DFT results

Crystal, Symmetry, System, Functional, Energy per atom referenced to the Pm-ordered phase with 50% unlike pairs [meV/atom]
ordered MoS1.25Se0.75, "Pm, monoclinic", "Pm site ordering, fraction of unlike pairs = 25%", SevenNet-l3i5+D3(BJ) (machine-learned potential), 3.403